Simulation summary

VTaC2 (R-3m) / r2SCAN+rVV10 / volume 10.1 Å³ per atom